Relaxed structures from a DFT study of Ni on Ga's site at the Ga core of the 30° Shockley partial in GaAs (F-43m)

They can include metastable forms and reference structures, such as a clean host or a free molecule. Learned potentials proposed many of the starting structures, and made any amorphous part.

The defect in the dipole's cell (As288Ga287Ni, net moment 1 μB), relaxed in r2SCAN:
576
Lattice="21.4436 -19.6645 0.9696 20.3312 19.6645 -0.8532 0 0 16.0337" pbc="T T T"
As 12.493 9.421 -0.374
Ga 28.724 10.217 -0.283
As 17.194 6.141 -0.19
As 24.151 6.12 -0.154
Ga 19.516 6.945 -0.156
Ga 26.457 6.932 -0.204
As 19.489 9.398 -0.168
As 26.426 9.384 -0.208
Ga 14.825 10.234 -0.244
Ga 21.806 10.208 -0.159
As 14.853 12.699 -0.233
Ga 17.26 3.688 -0.123
Ga 24.218 3.667 -0.101
As 21.806 12.663 -0.122
Ga 17.188 13.498 -0.133
Ga 24.116 13.477 -0.148
As 24.139 15.931 -0.072
As 17.261 15.952 -0.035
Ga 19.588 16.779 -0.017
As 12.97 -0.456 0.141
Ga 15.215 0.417 0.05
Ga 26.861 -2.865 0.225
As 31.705 -3.544 0.311
Ga 12.988 -2.918 0.288
Ga 10.73 -6.31 0.473
Ga 31.603 -6.02 0.451
As 10.758 -3.899 0.479
As 8.393 -7.013 0.599
Ga 6.102 -2.902 0.723
Ni 33.928 -2.816 0.897
As 6.144 -0.427 0.863
Ga 3.907 0.445 0.971
As 41.232 -0.422 1.109
Ga 38.943 0.414 1.176
As 4.224 2.888 1.208
Ga 6.585 3.693 1.268
As 34.213 -0.515 1.401
As 6.641 6.151 1.367
Ga 34.491 3.735 1.522
As 34.528 6.178 1.547
Ga 8.986 6.944 1.55
Ga 11.331 10.289 1.596
As 11.428 2.813 1.68
As 32.211 2.938 1.67
As 13.688 6.14 1.713
Ga 29.91 6.985 1.676
As 29.893 9.426 1.698
As 9.586 -0.623 1.766
Ga 13.743 3.682 1.793
Ga 27.68 3.671 1.849
As 27.622 6.128 1.791
Ga 16.015 6.958 1.798
As 15.999 9.419 1.772
As 22.962 9.388 1.841
Ga 18.328 10.22 1.833
Ga 25.272 10.199 1.805
As 25.264 12.651 1.837
As 18.431 2.861 1.905
As 25.382 2.851 1.907
Ga 20.745 3.672 1.915
As 20.679 6.125 1.857
Ga 22.993 6.935 1.851
As 18.342 12.675 1.871
Ga 20.662 13.491 1.894
As 23.219 -0.422 2.042
As 30.053 -0.416 1.951
Ga 25.522 0.397 2.002
As 20.714 15.946 1.982
Ga 23.029 16.776 1.963
As 16.277 -0.414 2.111
Ga 11.768 0.399 2.074
Ga 18.575 0.411 2.065
As 18.737 -16.787 2.222
Ga 21.047 -15.955 2.184
As 21.042 -3.686 2.186
Ga 16.408 -2.868 2.215
Ga 23.355 -2.873 2.185
As 21.108 -13.501 2.257
Ga 16.499 -12.677 2.32
Ga 23.428 -12.682 2.263
As 16.501 -10.226 2.34
As 23.45 -10.226 2.288
Ga 18.81 -9.409 2.293
Ga 25.775 -9.411 2.327
As 18.787 -6.956 2.274
As 25.767 -6.955 2.298
Ga 21.099 -6.139 2.254
As 14.116 -3.706 2.308
As 28.072 -3.679 2.262
Ga 30.416 -2.835 2.255
Ga 14.155 -6.161 2.354
Ga 28.094 -6.132 2.361
Ga 9.558 -3.012 2.41
Ga 32.196 0.589 2.419
As 30.454 -10.242 2.472
Ga 11.877 -9.449 2.472
As 11.862 -7.005 2.499
As 32.786 -6.89 2.493
Ga 7.235 -6.205 2.618
Ga 35.111 -6.042 2.676
As 7.253 -3.759 2.673
As 35.205 -3.526 2.732
Ga 7.498 0.416 2.749
Ga 37.572 -2.855 2.951
As 2.84 -0.423 2.981
Ga 0.557 0.424 3.044
As 37.816 -0.41 3.177
Ga 35.529 0.391 3.285
As 7.799 2.831 3.26
As 35.627 2.872 3.484
Ga 10.172 3.595 3.606
As 10.166 6.083 3.587
Ga 33.38 6.978 3.57
As 12.491 9.429 3.63
Ga 31.092 3.811 3.683
As 31.056 6.234 3.676
Ga 12.493 6.949 3.687
Ga 28.738 10.217 3.722
Ga 14.813 10.269 3.742
As 28.842 2.849 3.839
As 14.926 2.859 3.84
As 17.188 6.135 3.817
Ga 26.466 6.943 3.8
As 19.489 9.398 3.839
As 26.433 9.395 3.799
Ga 21.808 10.211 3.849
As 14.827 12.753 3.752
As 21.917 2.853 3.929
Ga 17.252 3.678 3.889
Ga 24.221 3.668 3.905
As 24.159 6.122 3.852
Ga 19.512 6.943 3.853
As 21.818 12.668 3.885
Ga 17.176 13.506 3.87
Ga 24.132 13.487 3.859
As 24.184 15.946 3.935
As 26.63 -0.427 4.05
Ga 22.062 0.402 4.037
Ga 28.918 0.368 3.975
As 17.245 15.958 3.985
Ga 19.572 16.782 4.003
As 19.766 -0.416 4.059
Ga 15.056 0.413 4.084
As 22.189 -16.779 4.182
Ga 17.591 -15.96 4.247
Ga 24.517 -15.949 4.189
As 17.576 -3.691 4.216
As 24.539 -3.692 4.209
Ga 19.878 -2.869 4.181
Ga 26.863 -2.871 4.234
As 12.733 -0.435 4.197
As 17.644 -13.502 4.309
As 24.587 -13.494 4.27
Ga 19.954 -12.681 4.271
Ga 26.919 -12.679 4.33
As 19.966 -10.225 4.295
As 26.954 -10.218 4.345
Ga 22.283 -9.409 4.289
As 15.327 -6.968 4.343
As 22.265 -6.955 4.267
Ga 17.63 -6.144 4.28
Ga 24.587 -6.144 4.287
Ga 12.94 -2.885 4.3
As 13.049 -10.25 4.444
Ga 15.348 -9.418 4.356
Ga 29.288 -9.396 4.449
As 29.304 -6.924 4.393
As 31.675 -3.567 4.371
Ga 10.672 -6.147 4.49
Ga 31.636 -6.048 4.477
As 10.638 -3.666 4.503
As 8.385 -6.998 4.607
Ga 6.172 -2.903 4.726
Ga 34.058 -2.813 4.814
As 6.421 -0.438 4.82
Ga 4.095 0.418 4.943
Ga 32.259 0.641 4.902
As 41.17 -0.42 5.142
Ga 38.888 0.428 5.226
As 4.252 2.875 5.207
As 34.392 -0.415 5.314
Ga 6.599 3.68 5.262
As 6.649 6.142 5.363
Ga 34.513 3.752 5.508
As 32.23 2.972 5.649
As 34.537 6.192 5.557
Ga 8.988 6.938 5.552
Ga 11.327 10.269 5.612
As 11.386 2.79 5.711
As 13.675 6.125 5.723
Ga 29.908 6.987 5.708
As 29.893 9.427 5.714
Ga 13.723 3.659 5.809
Ga 27.674 3.676 5.827
As 27.619 6.131 5.798
Ga 16.003 6.958 5.796
As 15.987 9.425 5.763
As 22.96 9.386 5.849
Ga 18.321 10.217 5.836
Ga 25.27 10.194 5.815
As 18.437 2.861 5.91
As 25.377 2.851 5.915
Ga 20.749 3.672 5.922
As 20.681 6.125 5.863
Ga 22.994 6.934 5.855
As 25.258 12.645 5.852
As 18.337 12.673 5.87
Ga 20.661 13.489 5.894
As 30.236 -0.356 5.952
Ga 18.592 0.411 6.036
Ga 25.485 0.397 6.041
As 20.72 15.945 5.983
Ga 23.037 16.781 5.958
As 16.302 -0.42 6.057
As 23.193 -0.424 6.069
As 18.726 -16.776 6.241
Ga 21.041 -15.95 6.199
As 21.041 -3.686 6.199
Ga 16.41 -2.873 6.208
Ga 23.355 -2.874 6.194
As 21.106 -13.496 6.268
Ga 16.506 -12.667 6.329
Ga 23.426 -12.673 6.274
As 23.452 -10.218 6.297
Ga 18.813 -9.404 6.305
Ga 25.779 -9.403 6.338
As 18.787 -6.952 6.288
As 25.777 -6.946 6.306
Ga 14.161 -6.165 6.348
Ga 21.099 -6.138 6.266
As 14.118 -3.711 6.285
As 28.082 -3.659 6.275
Ga 30.412 -2.788 6.298
Ga 11.626 0.387 6.271
As 16.505 -10.218 6.354
Ga 11.877 -9.452 6.447
As 11.865 -7.009 6.44
Ga 28.108 -6.119 6.37
As 30.452 -10.251 6.48
As 32.79 -6.921 6.527
Ga 7.229 -6.217 6.637
Ga 9.524 -3.011 6.629
As 7.226 -3.776 6.72
Ga 35.128 -6.129 6.753
As 35.178 -3.672 6.864
As 2.88 -0.417 6.921
Ga 37.53 -2.87 6.967
Ga 0.592 0.423 7.005
Ga 7.353 0.435 6.951
As 37.717 -0.412 7.217
As 9.518 -0.616 7.257
As 7.759 2.855 7.289
Ga 35.423 0.448 7.369
As 35.605 2.904 7.504
Ga 10.148 3.608 7.629
As 10.155 6.087 7.6
Ga 33.373 6.989 7.58
As 12.492 9.415 7.643
Ga 31.085 3.722 7.685
As 31.071 6.174 7.684
Ga 12.487 6.942 7.699
Ga 28.726 10.213 7.731
As 14.947 2.858 7.846
As 28.813 2.88 7.841
As 17.19 6.147 7.819
Ga 26.459 6.931 7.811
As 19.485 9.4 7.846
As 26.427 9.383 7.808
Ga 14.826 10.227 7.769
As 14.852 12.687 7.79
Ga 28.998 0.436 7.917
As 21.912 2.851 7.939
Ga 17.258 3.692 7.889
Ga 24.219 3.667 7.914
As 24.152 6.12 7.862
Ga 19.514 6.947 7.859
Ga 21.803 10.208 7.856
As 21.803 12.663 7.894
Ga 17.185 13.492 7.88
Ga 24.114 13.476 7.868
As 24.136 15.931 7.949
As 26.698 -0.412 8.029
As 17.248 15.946 7.982
Ga 19.581 16.779 8.007
As 19.722 -0.414 8.076
Ga 15.215 0.417 8.066
Ga 22.025 0.399 8.055
As 22.198 -16.781 8.184
Ga 24.525 -15.953 8.188
As 17.56 -3.685 8.225
As 24.542 -3.684 8.216
Ga 19.864 -2.866 8.188
Ga 26.864 -2.86 8.24
As 12.97 -0.456 8.157
Ga 17.583 -15.955 8.265
As 17.641 -13.499 8.321
As 24.59 -13.498 8.271
Ga 19.952 -12.68 8.282
Ga 26.924 -12.692 8.332
As 19.97 -10.225 8.304
Ga 22.285 -9.407 8.299
As 22.271 -6.953 8.275
Ga 17.618 -6.139 8.29
Ga 24.592 -6.139 8.294
Ga 12.988 -2.919 8.305
As 26.952 -10.228 8.352
Ga 15.337 -9.414 8.366
As 15.312 -6.961 8.355
As 29.294 -6.933 8.406
As 31.643 -3.584 8.399
As 13.029 -10.225 8.454
Ga 29.284 -9.406 8.458
Ga 10.732 -6.311 8.491
Ga 31.624 -6.064 8.497
As 10.759 -3.901 8.496
As 8.394 -7.016 8.614
Ga 6.1 -2.903 8.743
Ga 33.997 -2.807 8.881
As 6.144 -0.428 8.881
Ga 3.906 0.442 8.991
As 41.229 -0.423 9.126
Ga 38.939 0.41 9.194
As 4.222 2.885 9.227
As 34.171 -0.372 9.322
Ga 6.582 3.688 9.286
As 6.637 6.145 9.384
Ga 34.488 3.741 9.544
As 34.528 6.183 9.566
Ga 8.981 6.934 9.568
Ga 11.326 10.259 9.622
As 11.428 2.811 9.697
As 32.191 2.984 9.7
As 13.688 6.136 9.73
Ga 29.909 6.989 9.695
As 29.893 9.428 9.716
As 9.586 -0.624 9.784
Ga 13.742 3.68 9.809
As 27.622 6.13 9.809
Ga 16.015 6.954 9.812
As 15.997 9.411 9.789
Ga 18.324 10.217 9.849
Ga 25.271 10.198 9.821
As 18.43 2.863 9.919
As 25.38 2.853 9.923
Ga 20.745 3.673 9.931
Ga 27.678 3.674 9.867
As 20.678 6.126 9.872
Ga 22.992 6.935 9.866
As 22.961 9.388 9.856
As 25.263 12.65 9.853
As 18.337 12.673 9.888
Ga 20.657 13.489 9.911
As 30.044 -0.41 9.972
Ga 25.516 0.4 10.02
As 20.7 15.944 10.007
Ga 23.02 16.774 9.983
As 16.277 -0.413 10.127
As 23.215 -0.421 10.058
Ga 11.768 0.397 10.091
Ga 18.574 0.413 10.081
As 18.732 -16.79 10.242
Ga 21.043 -15.958 10.204
As 21.038 -3.686 10.2
Ga 16.409 -2.867 10.232
Ga 23.35 -2.872 10.198
As 21.107 -13.503 10.275
Ga 16.498 -12.672 10.34
Ga 23.427 -12.684 10.28
As 23.448 -10.228 10.305
Ga 18.81 -9.407 10.31
Ga 25.773 -9.414 10.344
As 18.787 -6.954 10.29
As 25.764 -6.958 10.315
Ga 21.098 -6.139 10.27
As 14.117 -3.706 10.325
As 28.048 -3.68 10.288
Ga 30.371 -2.825 10.327
As 16.502 -10.222 10.358
Ga 14.156 -6.161 10.372
Ga 28.091 -6.135 10.383
Ga 9.559 -3.013 10.427
Ga 32.174 0.644 10.41
As 30.448 -10.256 10.492
Ga 11.878 -9.45 10.492
As 11.863 -7.005 10.518
As 32.79 -6.932 10.536
Ga 7.236 -6.207 10.634
As 7.254 -3.761 10.689
Ga 35.132 -6.146 10.757
Ga 7.498 0.414 10.767
As 35.179 -3.693 10.882
Ga 37.537 -2.898 10.971
As 2.834 -0.426 10.999
Ga 0.549 0.418 11.064
As 37.793 -0.445 11.179
Ga 35.51 0.349 11.294
As 7.798 2.828 11.278
As 35.616 2.841 11.497
Ga 10.171 3.59 11.623
As 10.164 6.075 11.605
Ga 33.381 6.972 11.594
Ga 31.081 3.834 11.711
As 31.051 6.25 11.703
Ga 12.491 6.937 11.708
As 12.492 9.411 11.655
Ga 28.738 10.216 11.74
As 17.187 6.133 11.835
Ga 26.465 6.944 11.818
As 26.432 9.396 11.816
Ga 14.822 10.228 11.783
As 14.842 12.689 11.807
As 14.926 2.858 11.858
As 21.916 2.854 11.946
As 28.837 2.854 11.859
Ga 17.252 3.678 11.905
Ga 24.22 3.668 11.923
As 24.158 6.123 11.869
Ga 19.511 6.942 11.87
As 19.489 9.397 11.856
Ga 21.808 10.21 11.865
As 21.817 12.667 11.901
Ga 17.173 13.491 11.896
Ga 24.131 13.485 11.875
Ga 28.909 0.373 11.996
As 17.206 15.942 12.019
As 24.183 15.944 11.95
Ga 19.543 16.772 12.028
As 19.764 -0.415 12.076
As 26.621 -0.425 12.066
Ga 15.057 0.413 12.101
Ga 22.06 0.402 12.055
As 22.183 -16.785 12.201
Ga 24.512 -15.953 12.208
As 17.576 -3.691 12.233
As 24.519 -3.695 12.224
Ga 19.877 -2.868 12.197
As 12.733 -0.435 12.215
Ga 17.576 -15.972 12.265
As 17.638 -13.512 12.326
As 24.583 -13.499 12.288
Ga 19.948 -12.687 12.287
Ga 26.915 -12.685 12.347
As 19.962 -10.23 12.311
Ga 22.278 -9.413 12.305
As 22.26 -6.959 12.283
Ga 17.63 -6.144 12.297
Ga 24.58 -6.147 12.302
Ga 12.941 -2.885 12.317
Ga 26.835 -2.871 12.253
As 26.947 -10.224 12.363
Ga 15.348 -9.418 12.374
As 15.327 -6.968 12.361
As 29.292 -6.934 12.413
As 31.646 -3.586 12.404
As 13.051 -10.253 12.465
Ga 29.281 -9.405 12.468
Ga 10.672 -6.147 12.508
Ga 31.624 -6.065 12.502
As 10.639 -3.666 12.52
As 8.385 -6.999 12.624
Ga 6.172 -2.904 12.741
As 6.419 -0.439 12.837
Ga 34.024 -2.877 12.927
Ga 32.249 0.624 12.896
Ga 4.093 0.416 12.96
As 41.152 -0.428 13.158
Ga 38.862 0.403 13.237
As 4.251 2.873 13.223
As 34.373 -0.457 13.323
Ga 6.598 3.678 13.278
As 6.647 6.139 13.38
Ga 34.509 3.716 13.528
As 34.538 6.165 13.579
Ga 8.986 6.934 13.569
Ga 11.323 10.265 13.628
As 11.386 2.789 13.729
As 32.222 2.956 13.661
As 13.676 6.121 13.744
Ga 29.905 6.992 13.734
As 29.891 9.431 13.737
Ga 13.723 3.656 13.828
Ga 27.671 3.678 13.846
As 27.616 6.134 13.817
Ga 16.008 6.946 13.824
As 15.995 9.406 13.798
Ga 25.27 10.194 13.832
As 18.437 2.861 13.928
As 25.375 2.851 13.934
Ga 20.749 3.672 13.939
As 20.681 6.125 13.88
Ga 22.994 6.934 13.872
As 22.96 9.386 13.866
Ga 18.325 10.214 13.857
As 25.258 12.644 13.868
As 18.342 12.669 13.893
Ga 20.663 13.486 13.913
As 30.229 -0.376 13.958
As 20.72 15.942 13.995
Ga 23.035 16.781 13.971
As 16.302 -0.42 14.074
As 23.192 -0.424 14.087
Ga 18.593 0.411 14.054
Ga 25.485 0.397 14.061
Ga 21.028 -15.96 14.216
As 21.036 -3.688 14.217
Ga 16.41 -2.873 14.225
Ga 23.349 -2.875 14.214
As 18.711 -16.797 14.256
As 21.098 -13.505 14.284
Ga 16.502 -12.677 14.345
Ga 23.418 -12.679 14.291
As 23.445 -10.224 14.313
Ga 18.809 -9.41 14.322
As 18.784 -6.956 14.305
As 25.765 -6.953 14.321
Ga 21.096 -6.141 14.283
As 14.119 -3.711 14.303
As 28.049 -3.666 14.281
Ga 30.377 -2.818 14.333
Ga 11.626 0.386 14.288
As 16.502 -10.226 14.371
Ga 25.772 -9.409 14.354
Ga 14.161 -6.165 14.365
Ga 28.091 -6.124 14.386
As 30.448 -10.256 14.497
Ga 11.877 -9.452 14.465
As 11.865 -7.009 14.458
As 32.784 -6.928 14.545
Ga 9.524 -3.011 14.644
Ga 7.229 -6.217 14.653
As 7.226 -3.776 14.735
Ga 35.119 -6.118 14.766
As 2.875 -0.417 14.936
As 35.082 -3.676 15.034
Ga 37.46 -2.907 15.014
Ga 0.584 0.42 15.017
Ga 7.353 0.435 14.967
As 37.716 -0.443 15.243
As 9.518 -0.616 15.273
As 7.76 2.856 15.306
Ga 35.409 0.352 15.407
As 35.586 2.842 15.534
Ga 10.149 3.61 15.646
As 10.156 6.09 15.616
Ga 33.373 6.981 15.593
Ga 31.091 3.706 15.701
As 31.073 6.163 15.704
Ga 12.488 6.946 15.717
Ga 29.009 0.434 15.927
As 14.948 2.857 15.865
As 28.814 2.878 15.856
As 26.705 -0.415 16.046
As 21.912 2.85 15.957
As 19.722 -0.415 16.094
Ga 22.025 0.398 16.074
As 22.196 -16.784 16.197
Ga 24.524 -15.954 16.203
As 17.559 -3.687 16.244
As 24.538 -3.686 16.236
Ga 19.864 -2.867 16.208
Ga 17.564 -15.984 16.282
As 17.631 -13.52 16.337
As 24.588 -13.499 16.287
Ga 19.944 -12.692 16.298
Ga 26.922 -12.692 16.349
As 19.964 -10.234 16.321
Ga 22.281 -9.413 16.316
As 22.267 -6.957 16.293
Ga 17.617 -6.142 16.307
Ga 24.588 -6.141 16.311
As 26.95 -10.229 16.368
Ga 15.337 -9.418 16.382
As 15.311 -6.964 16.372
As 29.286 -6.932 16.415
As 13.029 -10.231 16.47
Ga 29.282 -9.403 16.472
